- Ti$_6$CoCu (space group No. 139): HSE06 hybrid DFT lowest zone-centre optic mode frequency (negative when imaginary) 127.6 1/cm
- Ti$_6$Ga$_2$Se (space group No. 225): SG4 lowest zone-centre optic mode frequency (negative when imaginary) 95.26 1/cm
- Ba$_5$Mg (space group No. 123): HISS lowest zone-centre optic mode frequency (negative when imaginary) 27.22 1/cm
- Pt2Cu7 (space group P-31m): SevenNet-l3i5 (machine-learned potential) lowest zone-centre optic mode frequency (negative when imaginary) 75.43 1/cm
- CsCdZn$_3$As$_3$ (space group No. 25): PET-MAD-S 1.6 (machine-learned potential) lowest zone-centre optic mode frequency (negative when imaginary) -40.72 1/cm
- Sn$_2$CdS$_3$ (space group No. 139): r2SCAN+rVV10 lowest zone-centre optic mode frequency (negative when imaginary) -68.24 1/cm
- CuAg$_7$ (space group No. 225): MACE-MPA-0 (machine-learned potential) lowest zone-centre optic mode frequency (negative when imaginary) 49.43 1/cm
- Y3SnN (space group Pm-3m): SevenNet-l3i5 (machine-learned potential) lowest zone-centre optic mode frequency (negative when imaginary) 92.79 1/cm
- GeH3Cl (space group Cmc21): rVV10 lowest zone-centre optic mode frequency (negative when imaginary) 52.41 1/cm
- TaPd8 (space group I4/mmm): EAM (force field) lowest zone-centre optic mode frequency (negative when imaginary) 99.00 1/cm
- AgGa5 (space group I4/mcm): HSE06 hybrid DFT lowest zone-centre optic mode frequency (negative when imaginary) 24.99 1/cm
- RbLiIrF6 (space group P312): DFT (PBEsol) lowest zone-centre optic mode frequency (negative when imaginary) 59.93 1/cm
- TiCuFeAl (space group No. 216): DFT (PBEsol) lowest zone-centre optic mode frequency (negative when imaginary) 171.1 1/cm
- Al$_4$N$_3$P (space group No. 160): PET-OMat-S (machine-learned potential) lowest zone-centre optic mode frequency (negative when imaginary) 111.7 1/cm
- RhCo3Ni2Ga6 (space group I4/mmm): r2SCAN meta-GGA (remark: doubtful) lowest zone-centre optic mode frequency (negative when imaginary) 102.8 1/cm
- ZnTiN2 (space group I-42d): MACE-MPA-0 (machine-learned potential) lowest zone-centre optic mode frequency (negative when imaginary) 139.5 1/cm